Task: estimate the transition-state theory on HSE06-D3(BJ)//r²SCAN+rVV10 result for the reaction Al (adatom) + In (top layer) → Al (top layer) + In (adatom) (an adatom's exchange into the top layer) on clean (110)-oriented InAs surface (1.57 nm² surface cell) (remark: not checked against measurements; its electronic state is in doubt).
Answer: log10 of k in 1/s for the activated step at a temperature of 400 °C 7.7, log10 of k in 1/s for the activated step at a temperature of 550 °C 8.6 and log10 of k in 1/s for the activated step at a temperature of 700 °C 9.2

Task: estimate the transition-state theory on r²SCAN+rVV10 result for the reaction O-H* + O-AlMe(OiPr)* → (O)2Al(OiPr)* + CH4 (later ligand exchange; following O-H* + AlMe2(OiPr) → O-AlMe(OiPr)* + CH4; the grafted Al is bonded to two O of the surface) on non-crystalline InGaZnO₄ with 6.9 surface OH per nm² (1.16 nm² surface cell) (remark: this method missed its lab check on barriers; one patch of a glass that a learned potential made).
Answer: log10 of k in 1/s for the activated step at a temperature of 100 °C -16.4, log10 of k in 1/s for the activated step at a temperature of 200 °C -10.3, log10 of k in 1/s for the activated step at a temperature of 300 °C -6.3 and log10 of k in 1/s for the activated step at a temperature of 400 °C -3.5

Task: estimate the transition-state theory on rev-vdW-DF2//r²SCAN+rVV10 result for the reaction O-SiH2(NEt2)* + N2O → O-SiH(NEt2)(OH)* + N2 (oxidant's insertion; following O-H* + SiH2(NEt2)2 → O-SiH2(NEt2)* + HNEt2; the grafted Si is bonded to one O of the surface) on α-cristobalite SiO₂(101) surface with a single-silanol density of 4.9 nm⁻² (1.63 nm² surface cell) (remark: not checked against measurements).
Answer: log10 k_ads→TS (k in s⁻¹) at 300 °C -3.8 and log10 k_ads→TS (k in s⁻¹) at 400 °C -1.4

Task: estimate the transition-state theory on HSE06-D3(BJ)//r²SCAN+rVV10 with a CCSD(T) cluster correction result for the reaction N-H* + SiH3(NMe2) → N-SiH3* + HNMe2 (first ligand exchange) on β-Si₃N₄(0001) functionalized with 6.0 NH₂ and 6.0 NH per square nanometer (1.50 nm² supercell) (remark: r2SCAN+rVV10 missed its lab check on barriers).
Answer: log10 surface reaction rate constant (s⁻¹, from the adsorbed state, 300 °C) 1.6 and log10 surface reaction rate constant (s⁻¹, from the adsorbed state, 400 °C) 3.1

Task: estimate the transition-state theory on ωB97M-V//r²SCAN+rVV10 result for the reaction O-H* + AlCl3 → O-AlCl2* + HCl (first ligand exchange) on hydroxylated hexagonal La2O3(0001), with 10.0 OH per nm² (1.20 nm² cell) (remark: r2SCAN+rVV10 missed its lab check on barriers; the products lie above the transition state; the saddle may be that of another motion).
Answer: lg(k/s⁻¹), intermediate → TS, at 100 °C -3.2, lg(k/s⁻¹), intermediate → TS, at 200 °C 0.4, lg(k/s⁻¹), intermediate → TS, at 300 °C 2.7 and lg(k/s⁻¹), intermediate → TS, at 400 °C 4.4

Q: What does transition-state theory on RPBE//r²SCAN+rVV10 give for the reaction C (second layer) + Si (top layer) → C (top layer) + Si (second layer) (direct exchange between the top two layers; the two bonded atoms swap places directly, with no adatom or vacancy to help) on hydrogen-terminated Si(001)-2×1 surface, in-plane strain −3.0% (positive = tensile) (2.22 nm² surface cell) (remark: not checked against measurements)?
A: The log10 of k in 1/s for the activated step at a temperature of 400 °C is -9.2, the log10 of k in 1/s for the activated step at a temperature of 600 °C is -3.9, the log10 of k in 1/s for the activated step at a temperature of 800 °C is -0.6 and the log10 of k in 1/s for the activated step at a temperature of 1000 °C is 1.7.

Q: What does transition-state theory on HSE06-D3(BJ)//r²SCAN+rVV10 give for the reaction CH3* + H* → CH4(g) (recombinative desorption) at two neighbouring top atoms (Sc-CH3 and Ga-H) on otherwise H-covered GaN(0001) (H on three top atoms in four, 1.05 nm² cell) (remark: r2SCAN+rVV10 missed its lab check on barriers)?
A: The log10 of k in 1/s for the activated step at a temperature of 700 °C is 5.2, the log10 of k in 1/s for the activated step at a temperature of 900 °C is 6.5 and the log10 of k in 1/s for the activated step at a temperature of 1100 °C is 7.4.

Task: estimate the transition-state theory on rev-vdW-DF2//r²SCAN+rVV10 result for the reaction Cl* + H* → HCl(g) (recombinative desorption) at neighbouring atoms of two dimers in one row (Si-Cl and Si-H) on Ge(001)-(2×1) with first-layer atoms of Si and all other surface sites capped by H (2.56 nm² surface cell) (remark: r2SCAN+rVV10 missed its lab check on barriers; a state with two lone dangling bonds may have a lower, spin-polarized form; the products lie above the transition state; the saddle may be that of another motion).
Answer: log10 of k in 1/s for the activated step at a temperature of 300 °C -9.2, log10 of k in 1/s for the activated step at a temperature of 400 °C -5.9 and log10 of k in 1/s for the activated step at a temperature of 500 °C -3.3

Q: What does transition-state theory on r²SCAN+rVV10 give for the reaction Cl* + H* → HCl (ligand's removal by adsorbed hydrogen; following HCl → Cl* + H*) on uncovered Rh(111) surface (0.99 nm² surface cell) (remark: not checked against measurements; r2SCAN+rVV10's magnetism here may be an artefact; the products lie above the transition state)?
A: The log10 of k in 1/s for the activated step at a temperature of 100 °C is -8.6, the log10 of k in 1/s for the activated step at a temperature of 200 °C is -3.6, the log10 of k in 1/s for the activated step at a temperature of 300 °C is -0.4 and the log10 of k in 1/s for the activated step at a temperature of 400 °C is 1.9.

Task: estimate the transition-state theory on HSE06-D3(BJ)//r²SCAN+rVV10 result for the reaction N-H* + HfCl4 → N-HfCl3* + HCl (first ligand exchange) on AlN(101̄0) with NH₂ on every surface Al and H on every surface N, one per atom (0.93 nm² surface cell) (remark: r2SCAN+rVV10 missed its lab check on barriers; other bonds change too; the products lie above the transition state).
Answer: log10 k_ads→TS (k in s⁻¹) at 100 °C 2.4, log10 k_ads→TS (k in s⁻¹) at 200 °C 4.5, log10 k_ads→TS (k in s⁻¹) at 300 °C 5.9 and log10 k_ads→TS (k in s⁻¹) at 400 °C 6.8

Task: estimate the transition-state theory on ωB97M-V//r²SCAN+rVV10 result for the reaction CH3* + H* → CH4(g) (recombinative desorption) at two bonded surface atoms (Ga-CH3 and N-H) on otherwise clean (101̄0)-oriented In₀.₂₅Ga₀.₇₅N surface (1.39 nm² surface cell) (remark: r2SCAN+rVV10 missed its lab check on barriers; one random arrangement of the alloy).
Answer: log10 of k in 1/s for the activated step at a temperature of 700 °C 0.2, log10 of k in 1/s for the activated step at a temperature of 900 °C 2.4 and log10 of k in 1/s for the activated step at a temperature of 1100 °C 4.0

Q: What does transition-state theory on rev-vdW-DF2//r²SCAN+rVV10 give for the reaction CH2* → CH* + H* (decomposition of an adsorbed fragment; the group's H moves to a surface Si atom that is bonded to its site) bridging neighbouring atoms of two dimers in one row (Si and Si) on clean Si(001)-(2×1) apart from the reaction site (2.36 nm² surface cell) (remark: r2SCAN+rVV10 missed its lab check on barriers; a state with two lone dangling bonds may have a lower, spin-polarized form)?
A: The log10 of k in 1/s for the activated step at a temperature of 400 °C is 1.1, the log10 of k in 1/s for the activated step at a temperature of 600 °C is 3.9, the log10 of k in 1/s for the activated step at a temperature of 800 °C is 5.7 and the log10 of k in 1/s for the activated step at a temperature of 1000 °C is 6.9.

Q: What does transition-state theory on ωB97M-V//r²SCAN+rVV10 give for the reaction O-H* + SnI4 → O-SnI3* + HI (first ligand exchange) on hydroxylated wurtzite ZnO(0001), with 5.6 bridging OH per nm² (1.08 nm² cell) (remark: r2SCAN+rVV10 missed its lab check on barriers; the polar slab has an unscreened field)?
A: The lg(k/s⁻¹), intermediate → TS, at 100 °C is -19.4, the lg(k/s⁻¹), intermediate → TS, at 200 °C is -12.7, the lg(k/s⁻¹), intermediate → TS, at 300 °C is -8.3 and the lg(k/s⁻¹), intermediate → TS, at 400 °C is -5.2.

Task: estimate the transition-state theory on RPBE//r²SCAN+rVV10 result for the reaction H* + H* → H2(g) (recombinative desorption) at the two atoms of one dimer (Ge-H and Ge-H) on hydrogen-terminated Ge(001)-2×1 surface, in-plane strain +1.5% (positive = tensile) (2.64 nm² surface cell) (remark: r2SCAN+rVV10 missed its lab check on barriers).
Answer: log10 of k in 1/s for the activated step at a temperature of 300 °C -1.8, log10 of k in 1/s for the activated step at a temperature of 400 °C 0.5 and log10 of k in 1/s for the activated step at a temperature of 500 °C 2.2

Task: estimate the transition-state theory on ωB97M-V//r²SCAN+rVV10 result for the reaction NH2* → NH* + H* (decomposition of an adsorbed fragment; the group's H moves to a surface N atom that is three or more bonds from its site, and its N atom bonds to a surface Ga atom that is two bonds from its site) at two bonded surface atoms (Ga-NH2 and N-H) on otherwise clean (101̄0)-oriented GaN surface (1.32 nm² surface cell) (remark: r2SCAN+rVV10 missed its lab check on barriers).
Answer: lg(k/s⁻¹), intermediate → TS, at 700 °C 4.7, lg(k/s⁻¹), intermediate → TS, at 900 °C 6.1 and lg(k/s⁻¹), intermediate → TS, at 1100 °C 7.1

Task: estimate the transition-state theory on ωB97M-V//r²SCAN+rVV10 result for the reaction H* + H* → H2(g) (recombinative desorption) at neighbouring atoms of two dimers in one row (Si-H and Si-H) on Si(001)-(2×1)-H surface in which the nearest equivalent top-layer site not bonded to the reaction site holds one Sb atom (no H bonded to Sb, surface unit cell of 2.36 nm²) (remark: r2SCAN+rVV10 missed its lab check on barriers).
Answer: log10 of k in 1/s for the activated step at a temperature of 400 °C -6.9, log10 of k in 1/s for the activated step at a temperature of 600 °C -2.0, log10 of k in 1/s for the activated step at a temperature of 800 °C 1.0 and log10 of k in 1/s for the activated step at a temperature of 1000 °C 3.1